Formula & Symmetry & System & Method & Remark & E$_{surf}$ [J m⁻²] & experimental value \\
\hline
Cs12BiHg12Sb11Se36 & Cm & (31-1) surface & r2SCAN & perhaps lowered by a distortion & 0.23 & - \\
GaNiNb$_{4}$ & No. 124 & (1 1 1) facet, nonmagnetic calculation & r2SCAN & - & 2.45 & - \\
WBi$_{23}$Te$_{24}$Se$_{24}$ & No. 1 & (0 1 0) facet & r2SCAN+rVV10 & - & 0.33 & - \\
BiCu4Al3(SO4)8 & C2/m & (100) surface & r2SCAN & - & 0.25 & - \\
Ni$_{9}$MgLu$_{2}$ & No. 160 & (0001) facet & r2SCAN & - & 1.95 & - \\
Zr$_{7}$LaSr$_{8}$O$_{24}$ & No. 2 & (2 0 $\bar{1}$) facet & r2SCAN & - & 1.11 & - \\
NbZrN$_{2}$ & No. 123 & (0 0 1) facet & r2SCAN & - & 1.49 & - \\
ScRu2 & P63/mmc & (21-30) surface & r2SCAN+rVV10 & - & 2.69 & - \\
La8Sc7IrO24 & P-1 & (021) surface & r2SCAN & - & 1.28 & - \\
Ir$_{3}$NiY$_{2}$ & No. 166 & (20$\bar{2}$5) facet, nonmagnetic calculation & r2SCAN & - & 1.97 & - \\
Zr$_{2}$ScSb & No. 131 & (1 0 0) facet & r2SCAN+rVV10 & - & 1.56 & - \\
Ag$_{2}$GeS$_{3}$ & No. 36 & (0 1 0) facet & r2SCAN+rVV10 & - & 0.41 & - \\
Cu3Au-type Ir$_{3}$V & - & (1 1 0) facet & PBEsol & - & 3.49 & - \\
Ag2CuPTe4 & I-4 & (213) surface & r2SCAN+rVV10 & - & 0.43 & - \\
Th$_{5}$Pr$_{3}$As$_{8}$ & No. 166 & (01$\bar{1}$2) facet & r2SCAN+rVV10 & - & 0.97 & - \\
Nd2Zr2O7 & Fd-3m & (331) surface & r2SCAN & - & 1.29 & - \\
ordered Mg$_{0.2}$Cd$_{0.8}$Te & No. 119 & (1 0 1) facet & r2SCAN+rVV10 & - & 0.45 & - \\
Hf$_{5}$ScN$_{5}$ & No. 12 & (1 0 1) facet & LDA & - & 1.95 & - \\
W$_{2}$BaO$_{6}$ & No. 12 & (1 3 $\bar{2}$) facet & r2SCAN & - & 0.68 & - \\
W5Si3-type V$_{5}$Si$_{3}$ & - & (2 1 0) facet & PBEsol & - & 2.93 & - \\
Zn$_{2}$PtSc & No. 59 & (0 0 1) facet & r2SCAN & - & 1.39 & - \\
CuZr$_{4}$Ge & No. 97 & (3 2 1) facet & r2SCAN & - & 1.92 & - \\
AlSrSiN$_{3}$ & No. 4 & (1 0 1) facet & r2SCAN & - & 1.57 & - \\
CaCO$_{3}$ & No. 2 & (1 1 $\bar{1}$) facet & r2SCAN & - & 0.53 & CaCO3 (R-3c): surface energy = 0.23 J/m² (single crystal, 298 K) \\